Computed values

rhombohedral dithallium oxide (R-3m, rhombohedral), sheet, 1 layer thick; rev-vdW-DF2; hole mass (harmonic mean over directions): 0.243 m_e
GaAlP2 (R3m), Sn substituting for P (next to 3 Al and 1 Ga), under +4.5% of biaxial strain in the (0001) plane ({111} on the underlying cubic axes), 1 in 14; hybrid DFT (HSE06); calculated gap between filled and empty levels: 0.460 eV; net spin moment of the cell: 0.981 μB; largest spin moment on one atom: 0.309 μB